Simulation summary

When Fdd2 Sr3As4(110) on I4/m Ba2CaWO6(001) is calculated with r²SCAN+rVV10 with HSE06 band edges, the VBO (Sr3As4 relative to Ba2CaWO6) is 3.12 eV and the CBO (Sr3As4 relative to Ba2CaWO6) is 0.000890 eV.

We ran r²SCAN+rVV10 with HSE06 band edges on a tetragonal GeO2(100)/RbI(110) stack and found that its VBO (GeO2 relative to RbI) is -1.95 eV and its CBO (GeO2 relative to RbI) is -2.81 eV.